RuMnSrAs₂ (F222); PBEsol+DMFT (remark: not the ground state); largest persistent d-electron local moment in the paramagnet 2.475 Bohr magnetons; largest instantaneous d-shell moment m_inst 2.934 Bohr magnetons
WNb₃ (Pm3̄n); HISS; N(E) within ~0.4 eV of EF 0.898 states/eV per atom; highest phonon frequency at q = 0 for the cell used in the calculation 240.8 1/cm; ΔE_mix vs. Pm3̄n W and Pm3̄n Nb -1.538 meV atom⁻¹
ZrScN₂ (P4/mmm); PET-OMAD-S (machine-learned potential) (remark: without LO-TO splitting); ω_max(Γ) 537 1/cm
ordered Ag₂ZrSe₁.₅S₁.₅ (Cm); PET-OMat-S+D3(BJ) (machine-learned potential); volume 21.3 Å3/atom